Simulation summary

Compound & System & Functional & Remark & Log10 of the equilibrium fractional coverage by the intact molecule, ignoring reactions (250 °C) \\
\hline
W(110) (clean surface) & tetraisopropoxohafnium adsorbed on a full inhibitor layer of acetic acid (bound by AcOH → C2H3O2* + ½ H2; 7.4 per nm²), 1.48 nm² cell, gas at 10 Pa & transition-state theory on optB88-vdW//r²SCAN+rVV10 & not checked against measurements; with estimated vibrations & -5.7 \\